| crystal | symmetry | functional | formation energy [eV atom⁻¹] |
|---|---|---|---|
| Sr2FeMoO6 | P21/c, No. 14 | r2SCAN+U | -2.55 |
| B$_2$HfO$_6$Sr | R$\bar{3}$ | r2SCAN | -3.20 |